Within r²SCAN+rVV10 with PBEsol's Born charges and ε∞, the perovskite phase of SrHfO3 ((111) epilayer, in-plane strain -2%, space group P21/c, pseudocubic a ≤ b ≤ c, monodomain, strain clamped, T = 0 K) (remark: not checked against measurements) is found to have an average static dielectric constant of 24.3, an out-of-plane ε(0) of 27.6, a static dielectric tensor component ε_aa of 24.4, a total (electronic + ionic) dielectric constant along b of 24.2 and a static relative permittivity along the c axis of 24.2.
the transition state of the gas-phase protolysis TiCpCl3 + CH3OH → Ti(CH3O)CpCl2 + HCl (S = 0 pathway) was studied in ωB97X-D3(BJ), where its Ti-Cl distance (breaking bond) equals 3.15 Å, its breaking-bond Ti-Cl MBO equals 0.32, its H-O distance (breaking bond) equals 1.14 Å, its breaking-bond H-O MBO equals 0.51, its forming Ti–O bond length equals 1.97 Å and its Mayer's bond order for the nascent titanium-oxygen bond equals 0.65.
Within r²SCAN+rVV10//rev-vdW-DF2, the reaction Ru(CH3C(O)CHC(CH2)O)(acac)2* → Ru(acac)2* + CH3C(O)CHC(CH2)O* on Ru(0001) (acac: acetylacetonate) (remark: the same calculation in rev-vdW-DF2 missed its lab check; close to its periodic image, so may depend on the cell's size; the barrier may be too low, as DFT didn't follow the whole path) is found to have an activation barrier relative to the adsorbed reactant of 0.82 eV.
Randomly placed interstitial C atoms in W (space group Im-3m) (6.0 per 100 lattice sites) was studied in GGA-PBEsol, where its shortest C–C distance equals 2.80 Å, its minimum C–W nearest-neighbor distance equals 1.86 Å and its shortest W–W distance equals 2.46 Å.
the Mn_Ni substitutional defect at the coincidence interface between NiAl(110) and O-terminated SiO2(0001) (α-quartz) (area per solute 1.74 nm², supercell with 15:8 surface cells, rotation angle 30°, in-plane strains in SiO2 of 2.9% and 0.8%) was studied in r2SCAN meta-GGA (remark: this method missed its lab check; an idealized interface, with no sites tried inside the SiO2; the partner has distorted; the conductor would break within itself first; the fracture surfaces are metastable; the bare oxygen-rich face may have a lower form), where its effect of solute on work of separation, per solute atom, Rice-Wang (positive = cohesion-enhancing, negative = embrittling), NiAl-side fracture surface carrying the solute equals -0.48 eV and its shift in the work of separation per unit interface area due to segregation, for cleavage leaving the solute on NiAl equals -0.04 J/m^2.
A surface Si atom (bonded to 3 Si, and to Hf of the adsorbate; 0.2 Å above the adsorbate-free surface's top heavy atom) beside the adsorbed product of the step Si-H* + Hf(NEt2)4 → Si-Hf(NEt2)3* + HNEt2 on 2×1-reconstructed Si(100) slab with both atoms of every dimer singly H-terminated (at a coverage of 0.85/nm²) was studied in r²SCAN ΔSCF on r²SCAN+rVV10 geometries (remark: its lab check passed, but had no case like this; the product may have lower forms), where its binding energy E_b of the silicon 2p3/2 level with respect to the vacuum level of the surface without adsorbates (calibrated to one measured line) equals 103.54 eV, its Si 2p3/2 BE shift from the substrate signal equals -0.31 eV, its initial-state term of ΔE_B(Si 2p3/2) relative to the substrate line equals -0.34 eV and its final-state contribution to the Si 2p3/2 core-level shift relative to the substrate peak equals 0.03 eV.
The metal atom (of those within 4 Å) whose 1s level changes most at an O vacancy (charge +2) in amorphous In-Ga oxide (In:Ga = 1:1) was studied in r2SCAN meta-GGA (remark: such values missed their lab check, which had only other elements; a learned potential made the glass; some sites include a lasting rearrangement of the glass), where its absolute value of C_Q(¹¹⁵In), averaged over 10 In-occupied sites equals 242 MHz, its smallest absolute ¹¹⁵In quadrupole coupling constant C_Q among 10 sites where the atom is In equals 99 MHz, its max. absolute ¹¹⁵In QCC (C_Q, 10 In sites) equals 394 MHz, its standard deviation (1σ) of the magnitude of the ¹¹⁵In quadrupolar coupling constant C_Q over 10 In sites equals 89 MHz, its absolute value of C_Q(¹¹⁵In), averaged over the 4 sites with 5-fold oxygen coordination equals 208 MHz and its absolute value of C_Q(¹¹⁵In), averaged over the 4 sites with 6-fold oxygen coordination equals 243 MHz.
Within GGA-PBEsol, a coherent, periodic (111) multilayer of perovskite-phase SrTiO3 and LaAlO3 (stress-free I-4 phase, 1/1 cation-plane repeat, pseudocubic a ≤ b ≤ c, monodomain, clamped (constant strain) at 0 K) (remark: the same calculation in r2SCAN+rVV10 missed its lab check; a very soft mode makes the permittivity uncertain normal to the layers; its symmetry isn't settled; omits the quantum motion that keeps real SrTiO3 non-polar) is found to have an average static dielectric constant of 73.4, a static k value (out of plane) of 73.6, a static dielectric tensor component ε_aa of 94.0, a total (electronic + ionic) dielectric constant along b of 94.0 and a static relative permittivity along the c axis of 32.1.
Within PBE0-D3(BJ)//ωB97X-D3(BJ), the gas-phase ion-pair formation e⁻ + SiH(NsBu2) → Si(NsBu2)⁺ + H⁻ + e⁻ (remark: not checked against measurements) is found to have a thermodynamic threshold energy at 0 K of 8.29 eV.
the aqueous equilibrium [Ir(OH)(H2O)5]²⁺ ⇌ [Ir(OH)2(H2O)4]⁺ + H⁺ was studied in r²SCAN-D4/SMD//B3LYP-D4 with no outer waters and a literature proton hydration energy (remark: the same calculation in ωB97M-V/SMD missed its lab check; the method's mean absolute error on like measurements is 4.0 log units), where its pKa (25 °C) equals 1.0.
(cyclopentadienyl)trimethoxohafnium adsorbed on bare (111) face of copper (0.88 nm² supercell) was studied in rev-vdW-DF2//r²SCAN+rVV10 (remark: this method missed its lab check on desorption), where its non-dissociative adsorption energy (negative if bound) equals -0.82 eV.
W on Si's site in 4H-SiC (space group P63mc) (4H polytype, charge 0, spin 1, on the quasi-cubic site of Si, about C3v symmetry, nucleus: C with 4 Si at 1.88 to 1.89 Å, 4.34 Å from the atom with the most spin, mean of 6 alike) was studied in HSE06 hybrid DFT, where its isotropic ¹³C hyperfine coupling constant equals 2.12 MHz, its b(¹³C) (where A∥ = a + 2b) equals 0.33 MHz, its Voronoi atomic spin population ρ equals 0.004 electrons, its integrated s spin density inside the atomic PAW sphere equals 0.001 electrons and its l = 1 component of the spin population in the atom's PAW sphere equals 0.002 electrons.
Within LAK on r²SCAN geometries, zinc-blende SiC (3C, F-43m) with 6.25% As substitution on the Si sublattice (3.0×10²¹ dopants/cm³) (neutral dopants arranged periodically, fixed undoped r2SCAN cell, without spin-orbit interaction) (remark: not checked against measurements) is found to have a height of the Fermi level above the conduction band bottom in the undoped crystal with the same free-electron density and a uniform neutralising background of 0.952 eV.
Within HSE06 on r²SCAN+rVV10 geometries, 180° domain wall on (010) in ferroelectric orthorhombic Pca2_1 Hf0.5Zr0.5O2 with F substituted for O at the wall (with the tetragonal pattern reversed and the polar layers in register, which is locally Pbca, cations ordered in planes that alternate along c, charge +1, defect at (0.25, 0.25, 0.25) of the non-polar parent's cell, 4-fold O site, one defect per 53 Å² of wall) (remark: not checked against measurements; uncorrected for its images' field, which can attract the wall) is found to have an E_bind (defect–wall, positive when attractive) of 0.003 eV and a magnitude of ΔE between the domains on either side of the wall of 0.006 eV.
Within ωB97M-V//ωB97X-D3(BJ), the reaction LaCl3(NH3)⁺(g) → LaCl3⁺(g) + NH3(g) (remark: not checked against measurements) is found to have an E_diss at 0 K of 1.59 eV.
Within TASK on r²SCAN+rVV10 geometries, a tetragonal BaTiO3(001) film (space group P4mm) between two short-circuited IrO2-terminated SrIrO3(001) electrodes (film: 17 cation layers, termination: BaO, electrodes: SrIrO3 (cubic perovskite) strained to the film, model: abrupt single-domain) (remark: not checked against measurements; a band edge is near the Fermi level in r2SCAN+rVV10, so carriers may spill into the film) is found to have an internal electric field along the film normal (positive along the polarization) of -2.8 MV/cm.